[r2SCAN, against HSE06's band edges] tin disulfide (space group Fd-3m, no. 227), cobalt interstitial defect: depth of the deepest CTL from the closest band edge = 0.59 eV
[r2SCAN+rVV10] NaAlTe2 (space group I4/mcm, no. 140): ρ = 4.41 g/cc, energy relative to the most stable decomposition products = -4 meV per atom, cohesive energy (E_coh) = 3.27 eV/atom
[r²SCAN] Li4Fe3Ti3Nb2O16 (space group P1): heat of formation = -2.59 eV/atom
[r²SCAN] Lu17Al6RuO36 (space group P1, no. 1), (-111) surface plane (remark: may be polar): surface energy σ = 1.64 J m⁻²
[r2SCAN+U] Li2NiO2 (space group Immm): magnetization M = 0.00 μB per atom
[the study of adsorption in HSE06+D4 (starting from r2SCAN+rVV10's structures)] ordered Ta0.5Nb0.5Te2 (space group P1, no. 1), (010) surface plane (remark: on one of two sides that nearly tie): hydrogen adsorption energy E_ads at the HSE06-D4 level = 0.17 eV
[r²SCAN] Y4C5 (space group Pbam, no. 55): heat of formation = -0.47 eV/atom
[r²SCAN] ThRu3B2 (space group P6/mmm), (11-21) surface: work function = 3.76 eV
[r2SCAN+rVV10] AgZnInTe3 (space group C222, no. 21): bulk modulus B = 47 GPa
[r2SCAN+rVV10] pyrochlore indium germanate: theoretical band gap E_g = 2.11 eV [lab value: In2Ge2O7 (C2/m): band gap = 4.43 eV]
[r2SCANh] ordered Mg0.5Cd0.25Zn0.25Te0.0625S0.9375 (space group Cm, no. 8): heat of formation = -1.26 eV/atom
[DD-RSH-CAM with spin-orbit coupling] BiZnO3 (space group R3): theoretical band gap E_g = 1.99 eV
[r²SCAN] ZrCoAs (space group Pnma, no. 62): average volume per atom = 15.1 A^3/atom
[r²SCAN] ScFeCo2 (space group R-3m, no. 166), (02-21) surface plane: surface energy σ = 2.23 J m⁻²
[BEEF-vdW, on RPBE's structures] W2Si (space group I4/mcm, no. 140), (110) surface plane, slab: large: H adsorption energy (BEEF-vdW) = -0.58 eV
[r2SCAN+rVV10] MgGa2SnN4 (space group I-42m, no. 121): heat of formation = -0.59 eV/atom
[r²SCAN] sulvanite-type Cu3TaS4 (space group P-43m), neutral Cu vacancy: net moment change per monovacancy (ΔM_vac) = 0.00 μB
[an optimally tuned hybrid (PBE-based, with a spin-orbit correction)] Ga2AlN3 (space group Cmc2_1, no. 36): theoretical smallest vertical gap minus fundamental gap at the optimally tuned hybrid level = 0.00 eV
[r²SCAN] BaPdP2O7 (space group Pnma, no. 62): heat of formation = -2.37 eV/atom
[r²SCAN] orthorhombic ZnSb (space group Pbca): heat of formation = -0.07 eV/atom [lab value: formation enthalpy = -3.5 kcal/mol (298 K)]
[r2SCAN+rVV10] UGeTe4 (space group Cmc2_1, no. 36): heat of formation = -0.53 eV/atom
[r2SCAN+rVV10] ordered In0.75Ga0.25Bi (space group P-43m, no. 215), (110) surface plane: surface energy σ = 0.46 J m⁻²
[r²SCAN] Hf4Co7Ge6 (space group Im-3m): magnetization M = 0.06 μB per atom
[r²SCAN] Cu2MgSiTe2S2 (space group C2, no. 5): ρ = 4.54 g/cc, energy relative to the most stable decomposition products = 97 meV per atom, cohesive energy (E_coh) = 3.63 eV/atom
[HSE] Cu2MgSiSeS3 (space group Cm): theoretical minimum direct band gap = 2.73 eV, theoretical energy gap including spin-orbit interaction = 2.72 eV
[r²SCAN] 14H-SiC (space group P3m1): optical dielectric constant calculated with r2SCAN = 6.60 [lab value: SiC (α): electronic permittivity = 6.7 (from n squared)]
[HSE] Ba4Ga2O7 (space group P2_1/c, no. 14): theoretical band gap E_g = 5.04 eV
[DD-RSH-CAM with spin-orbit coupling] In2Si2O7 (space group C2/m): theoretical band gap E_g = 6.52 eV
[r2SCAN+rVV10] Gd3AlO6 (space group Cmc21): flatness of the crystal's equilibrium form = 1.11, area-weighted mean surface energy from the Wulff construction = 1.48 J m⁻²
[HSE] MgVO3 (space group Cmcm, no. 63): theoretical minimum direct band gap = 4.24 eV
[r²SCAN] Ti2Fe3Ge (space group P63/mmc): ρ = 6.93 g/cc, energy relative to the most stable decomposition products = -14 meV per atom, cohesive energy (E_coh) = 4.92 eV/atom, DOS at the Fermi level = 0.38 per eV per atom
[r²SCAN] pyrite-type CdS2 (space group Pa-3): ρ = 4.59 g/cc, energy relative to the most stable decomposition products = 51 meV per atom, cohesive energy (E_coh) = 2.80 eV/atom